Calculated properties

crystal	system	functional	remark	lowest-energy charge state over the entire GaN bandgap [e]
S-substituted N dangling bond (two Si and one Ga back-bond) near the interface of Si₃N₄ grown on the polar faces of GaN	GaN(0001)/a-Si₃N₄, Ga face, interface 1, distance 1.3 Å into a-Si₃N₄	hybrid DFT (HSE06)	one site in one model; shallow levels aren't counted	0.00
Al_Ga defect close to the pseudomorphic Al₀.₂₅Ga₀.₇₅N-on-GaN(0001) interface	3.6-Å depth in GaN relative to interface 1, (0001) (Ga-polar) GaN face adjoining Al₀.₂₅Ga₀.₇₅N, bonded to 4 N atoms	DFT (r2SCAN)	one site in one model; shallow levels aren't counted	0.00